Formula	Symmetry	System	Theory	Remark	Result
monoclinic HfO2(001) on amorphous SiO2	-	Hf atom (bonded to 5 O at 1.96 to 2.40 Å; 1.8 Å from the defect's centre; 1.3 Å into the monoclinic HfO2 from the interface) at an O vacancy (charge -2; 2.5 Å into the monoclinic HfO2 from the interface) in a stack	HSE06 ΔSCF	atoms' shifts narrowly missed their lab check; one small model of the interface; the frozen core made Hf's shifts 21% too large in test molecules	Hf 4f BE shift vs. the mean BE inside defect-free m-HfO2 -2.74 eV
monoclinic HfO2	#14	(S_O–Y_Hf) defect complex, charge -1, on the O site with 3 Hf at 2.04 to 2.14 Å, atom: Hf with 6 O at 2.05 to 2.28 Å and 1 S at 2.38 Å, 2.4 Å from the defect	r2SCAN ΔSCF	such values missed their lab check, which had only other elements; the frozen core may make Hf's shifts 10 to 20% too large	ΔBE(Hf 4f) vs. defect-free bulk -0.48 eV; initial-state term of ΔE_B(Hf 4f) (defective minus perfect crystal) -0.30 eV; screening contribution to the Hf 4f binding-energy shift with respect to the pristine crystal -0.18 eV